Simulation summary

* non-crystalline NbSi$_{2}$, quenched from the melt: DFT-PBEsol (remark: a learned potential made the glass) typical distance from Nb to the nearest atom of the same element 3.08 Å, typical distance from Nb to its nearest Si neighbor 2.55 Å, typical distance from Si to the nearest atom of the same element 2.43 Å